Computed values

We ran r2SCAN+rVV10 on HfO2 (T phase, P42/nmc symmetry) (-2% biaxial strain relative to the polar phase's (101) plane, lowest-energy orientation for this phase) (remark: not checked against measurements) and found that its shortest edge of the pseudocubic cell is 4.918 Å, its middle edge of the pseudocubic cell is 5.074 Å and its longest edge of the pseudocubic cell is 5.198 Å.
When a surface Mo atom (bonded to 10 Mo, and to Ga of the adsorbate; level with the adsorbate-free surface's top heavy atom; one of 3 alike) beside reacted GaMe3 (split into CH3Ga (on Mo) and 2 × CH3 (on Mo)) on bare Mo(110) (coverage 0.89 per nm²) is calculated with r2SCAN+rVV10 (remark: other products may be lower), the shortest bond length Mo-Mo is 2.66 Å, the longest bond length Mo-Mo is 3.22 Å and the bond length Mo-Ga (to the adsorbate) is 2.58 Å.
When GaAs in F-43m (in compression along [100], other stresses relaxed) is calculated with r2SCAN meta-GGA, the distance between the Ga-As neighbours that the load stretches most (at 10% compressive strain) is 2.437 Å, the distance between the Ga-As neighbours that the load stretches most (at 12% compressive strain) is 2.437 Å, the distance between the Ga-As neighbours that the load stretches most (at 14% compressive strain) is 2.437 Å, the distance between the Ga-As neighbours that the load stretches most (at 16% compressive strain) is 2.439 Å, the distance between the Ga-As neighbours that the load stretches most (at 18% compressive strain) is 2.442 Å and the distance between the Ga-As neighbours that the load stretches most (at 20% compressive strain) is 2.445 Å.
We ran ωB97M-V//r2SCAN+rVV10 on GaEt3 adsorbed on 4H-SiC(0001), with one OH on each top Si atom (adsorbed as the whole molecule, 1.02 per square nanometre) (remark: not checked against measurements; an idealized termination) and found that its adsorption energy (negative if bound) is -0.82 eV.
When the reaction Si-O + NH3 → Si-NH2 + H-O of one molecule with one Si-O bond in amorphous MgSiO3 (at one 1.65 Å bond picked for a low transition state, with the attacked Si bonded to 4 O, and the leaving O to 1 Si and 2 Mg at angles of 93° and 113° to the bond) is calculated with rev-vdW-DF2 on r2SCAN+rVV10 geometries (remark: barely checked against measurements; a learned potential made the glass; other bonds change too; probably about 0.2 eV too low, to judge by coupled cluster on molecules; the search is unsure in glasses with a metal; the highest of 2 saddles), the transition-state energy (relative to the free gas and the empty glass) is 1.03 eV.
When L12 ScRh3 (after r2SCAN structural relaxation) is calculated with HSE06 + Boltzmann transport with a constant mean free path (remark: the same calculation in r2SCAN missed its lab check; the mean Hall coefficient's sign depends on the scattering that is assumed), the apparent carrier density from the size of the mean Hall coefficient at 295 K is 55.2 ×10²² cm⁻³ and the Hall mobility at 295 K per nm of mean free path is 0.144 cm²/(V s).
When gaseous CoCl2(C2H4) (name: dichloro(ethylene)cobalt) is calculated with B2GP-PLYP-D3(BJ)//ωB97X-D3(BJ) (remark: not checked against measurements), the vertical ionization energy is 9.71 eV and the vertical electron affinity is 2.34 eV.
When a Sb atom occupying a N lattice site (Sb(N)) in wurtzite AlN in P63mc (ground-state structure at each charge state q) is calculated with r2SCAN meta-GGA (remark: not checked against measurements), the relaxation volume (charge 0) is 24.4 Å³, the slope of the formation energy with tensile biaxial strain in the (001) plane (charge 0) is -501 meV/% and the slope of the formation energy with tensile strain under uniaxial stress along [100] (charge 0) is -179 meV/%.
We ran CCSD(T)//ωB97X-D3(BJ) on the gas-phase ion-pair formation e⁻ + GeH2(py) → GeH(py)⁺ + H⁻ + e⁻ (py: pyridine) (remark: not checked against measurements) and found that its thermochemical threshold energy at 0 K is 8.04 eV.
When gaseous Ni(O2CH)2⁺ (doublet, cation of: bis(formato)nickel) is calculated with ωB97X-D3(BJ), the Ni-O distance (center to ligand) is 1.871 Å, the smallest O-Ni-O angle is 69 degrees and the largest O-Ni-O angle is 180 degrees.
We ran HSE06 (partly with r2SCAN force constants) + T-matrix and Boltzmann transport on a C atom occupying a Zr lattice site (C(Zr)) in monoclinic ZrO2 (neutral, off-site C, vacancy–interstitial-like, defect concentration 1×10²⁰ cm⁻³, directionally averaged) (remark: the same calculation in r2SCAN missed its lab check; the host's anharmonic force constants fit less well than usual) and found that its lattice thermal conductivity at 200 K is 11.8 W/(m K), its lattice thermal conductivity at 400 K is 6.72 W/(m K) and its lattice thermal conductivity at 600 K is 4.95 W/(m K).
We ran scalar-relativistic r2SCAN on the beryllium–palladium neutral-atom pair in isolation (lowest-energy electronic state found) and found that its highest occupied orbital energy (0.9 Å apart) is -3.87 eV, its highest occupied orbital energy (1 Å apart) is -4.59 eV, its highest occupied orbital energy (1.1 Å apart) is -5.15 eV, its highest occupied orbital energy (1.2 Å apart) is -5.47 eV, its highest occupied orbital energy (1.3 Å apart) is -5.60 eV and its highest occupied orbital energy (1.4 Å apart) is -5.61 eV.
When gaseous Ga(SiMe3)Cl2 (name: dichloro(trimethylsilyl)gallium) is calculated with ωB97X-D3(BJ), the Ga-Si distance is 2.388 Å, the Ga-Cl distance (center to ligand) is 2.151 Å, the Cl-Ga-Cl angle is 111 degrees, the smallest Cl-Ga-Si angle is 124 degrees and the largest Cl-Ga-Si angle is 125 degrees.
When a Zn atom (bonded to 4 O; 2.55 Å from the defect) at an O vacancy holding two H (charge +2; as one H on metal and a hydroxyl; the missing O was bonded to 1 Ga and 2 Zn; nearest metals Ga at 1.8 Å, Zn at 1.9 Å, Zn at 2.9 Å, Ga at 3.3 Å and Zn at 3.4 Å) in amorphous InGaZnO_x (In/Ga/Zn molar ratio 1/1/4) is calculated with HSE06 on r2SCAN geometries (remark: such values missed their lab check; a learned potential made the glass; the sign means little, as η is near 1), the quadrupole coupling C_Q of ⁶⁷Zn is -18.3 MHz.
We ran harmonic transition-state theory on r2SCAN+rVV10//rev-vdW-DF2 on the surface reaction CH3C(C)CHC(CH)CH3(ads) + O(ads) → CH3C(C)CHC(C)CH3(ads) + OH(ads) on Ru(0001) (remark: the same calculation in rev-vdW-DF2 missed its lab check on barriers) and found that its log10 of the forward rate constant in s⁻¹ (200 °C, per site at unit coverages) is -1.8, its log10 of the forward rate constant in s⁻¹ (300 °C, per site at unit coverages) is 0.9, its log10 of the forward rate constant in s⁻¹ (400 °C, per site at unit coverages) is 2.8 and its log10 of the backward rate constant in s⁻¹ (300 °C, per site at unit coverages) is 3.5.
We ran HSE06 on r2SCAN geometries on InAs (F-43m) with Se on 3.12% of the As sites (5.6×10²⁰ cm⁻³) (periodic array of neutral dopants, at the undoped r2SCAN+rVV10 lattice, no spin-orbit coupling) (remark: not checked against measurements) and found that its number of free electrons per dopant is 1 and its computed band gap of the undoped host is 0.381 eV.
When Y_Ga at the ESF on the (0001) plane in GaN in P63mc (defect charge of 0) is calculated with r2SCAN meta-GGA, the Bader charge of Y (on the site nearest the fault plane) is 1.98 e, the distance from Y to its nearest atom (on the site nearest the fault plane) is 2.176 Å, the Bader charge of Y (far from the fault) is 2.00 e, the distance from Y to its nearest atom (far from the fault) is 2.178 Å and the relaxation volume (far from the fault) is 11.5 Å³.
We ran LAK on SrIn2 in P63/mmc (r2SCAN structure) and found that its ballistic conductance per area (across the (0001) plane) is 0.0386 ×10¹⁵ S/m², its ballistic conductance per area (across the (10-10) plane) is 0.0665 ×10¹⁵ S/m², its ballistic conductance per area (across the (11-20) plane) is 0.0672 ×10¹⁵ S/m² and its ballistic conductance per area (across the (10-11) plane) is 0.0620 ×10¹⁵ S/m².
When an isolated slab with 2 metal-atom layers built from bulk P42/nmc Hf0.5Zr0.5O2 in the (110) orientation (clean symmetry-constrained slab with alternating Hf and Zr planes, indexed to a 3.6 Å × 3.6 Å × 5.2 Å cell) is calculated with r2SCAN on r2SCAN+rVV10 geometries (remark: not checked against measurements; keeps its phase only while its symmetry is held), the surface energy (mean of both faces) is 3.0 J/m², the energy relative to the bulk monoclinic (P21/c) phase is 2582.0 meV per cation and the magnitude of the difference between its faces' vacuum levels is 0.00 eV.
We ran a collision-limit estimate on ωB97M(2)//PBE0-D3(BJ) on the gas-phase reaction ReH(CO)5 → ReH(CO)4 + CO (remark: not checked against measurements) and found that its log10 of an upper bound on the high-pressure rate constant in s⁻¹ (200 °C) is -3.7, its log10 of an upper bound on the high-pressure rate constant in s⁻¹ (300 °C) is 0.2 and its log10 of an upper bound on the high-pressure rate constant in s⁻¹ (400 °C) is 3.0.
We ran RPBE on Si at the Σ5 (210)[001] symmetric tilt grain boundary in bcc W (one solute atom per 0.90 nm²) (remark: the same calculation in r2SCAN missed its lab check) and found that its segregation energy from a substitutional site in bulk W (negative if bound) (most stable site) is -2.14 eV.
When the gas-phase reaction InCl2(NEtMe) → InCl2 + NEtMe is calculated with ωB97M(2)//PBE0-D3(BJ) (remark: not checked against measurements), the bond dissociation enthalpy at 298 K is 242.4 kJ/mol.
When the reaction O-H* + MoCl5 → O-MoCl4* + HCl at a full inhibitor layer of (dimethylamino)trimethylsilane (bound by SiMe3(NMe2) + H* → SiC3H9* + C2H7N; 0.7 per nm²) on methylated a-SiO2 slab modeling SiOCH, bearing 2.8 Si-CH3 groups and 1.4 OH groups per nm² (lateral cell area: 1.45 nm²) is calculated with r2SCAN+rVV10 (remark: not checked against measurements; one patch of a glass that a learned potential made; the slab may have a lower form), the transition-state energy (relative to the separated reactants) is 1.60 eV, the activation barrier (from the adsorbed state) is 2.15 eV, the shift of the transition-state energy by the inhibitor (inhibited less uninhibited surface, each at its best site) is 1.75 eV, the reaction energy (from the separated reactants to the adsorbed products) is 0.71 eV and the reaction energy (from the separated reactants to the separated products) is 0.96 eV.
We ran r2SCAN + Boltzmann transport with a constant mean free path on Mg2Au in Pnma (structure optimized with r2SCAN, axes chosen so that c > a > b) (remark: this method missed its lab check; a component's sign depends on the scattering that is assumed; the bands' parts of the mean Hall coefficient nearly cancel, so unequal scattering could change even its sign) and found that its ordinary weak-field Hall coefficient at 295 K (negative if electron-like) (field along a) is 0.171 ×10⁻¹⁰ m³/C, its ordinary weak-field Hall coefficient at 295 K (negative if electron-like) (field along b) is -0.239 ×10⁻¹⁰ m³/C, its ordinary weak-field Hall coefficient at 295 K (negative if electron-like) (field along c) is 1.18 ×10⁻¹⁰ m³/C and its ordinary weak-field Hall coefficient at 295 K (negative if electron-like) (averaged over directions) is 0.371 ×10⁻¹⁰ m³/C.
When the reaction SiClN(C(CH3)(NCH3))(CH3)* → Me-amd* + SiCl* on Si-terminated CoSi2(111) (Me-amd: N,N'-dimethylacetamidinate) is calculated with rev-vdW-DF2 (remark: this method missed its lab check), the activation barrier from the adsorbed reactant is 1.14 eV.
When the loss of I⁻ from CHFBrI on gas-phase electron attachment to leave neutral CHFBr is calculated with ωB97M-V//ωB97X-D3(BJ) (remark: not checked against measurements), the thermochemical threshold energy at 0 K is -0.89 eV.
We ran DD-PBE0 on r2SCAN+rVV10 geometries on perovskite-structured BaTiO3 ((001) layer biaxially strained by 0%, R3m space group) (remark: not checked against measurements) and found that its computed band gap is 3.9 eV.
We ran r2SCAN+rVV10 on a free-standing (0001) film of 10 cation layers cut from layered hexagonal (P63/mmc) ZnO (clean slab, indexed to a 3.4 × 3.4 × 4.4 Å bulk cell) (remark: not checked against measurements; the k-mesh can miss a band edge) and found that its electron affinity (from the bulk band edge, mean of both faces) is 4.28 eV.
When a coherent V film on TiN(111) whose next N plane is entirely O is calculated with rev-vdW-DF2 (remark: the same calculation in r2SCAN+rVV10 missed its lab check on wetting; the program warned about an electronic state; an idealized termination), the binding energy per atom of the first monolayer against free atoms (positive if bound) is 4.01 eV.
When an N atom (bonded to 3 Si at 1.73 to 1.86 Å; 3.0 Å from the defect's centre; 3.9 Å into the amorphous Si3N4 from the interface at the N face (000-1) of Al0.25Ga0.75N) at an N vacancy (charge +3; 1.8 Å into the amorphous Si3N4 from the interface at the N face (000-1) of Al0.25Ga0.75N) in a stack of Si3N4/Al0.25Ga0.75N stack with interfaces on the polar Al0.25Ga0.75N faces is calculated with PBEsol ΔSCF on HSE06 geometries (remark: atoms' shifts narrowly missed their lab check; one small model of the interface; includes this model's interface dipole), the core-level N 1s binding-energy shift (relative to the mean line inside the Al0.25Ga0.75N without the defect) is 1.44 eV, the initial-state part of the N 1s shift (relative to the mean line inside the Al0.25Ga0.75N without the defect) is 1.04 eV and the final-state (screening) part of the N 1s shift (relative to the mean line inside the Al0.25Ga0.75N without the defect) is 0.40 eV.
When the gas-phase dissociative electron attachment e⁻ + Mo(EtCp)(CO)2 → Mo(CO)2⁻ + EtCp is calculated with B2GP-PLYP-D3(BJ)//ωB97X-D3(BJ) (remark: not checked against measurements), the thermochemical threshold energy at 0 K is 3.31 eV.
When Al(pentane-2,4-dionato)Cl2 adsorbate on NiAl(110) with mixed Al/Ni termination (acac: acetylacetonate) is calculated with rev-vdW-DF2, the shortest bond from adsorbate Al to surface Ni is 2.34 Å, the shortest bond from adsorbate Al to surface Al is 3.08 Å, the shortest bond from adsorbate O to surface Al is 1.98 Å, the shortest bond from adsorbate Cl to surface Al is 2.34 Å, the longest C-C bond length within the adsorbate is 1.50 Å and the longest Al-O bond length within the adsorbate is 2.06 Å.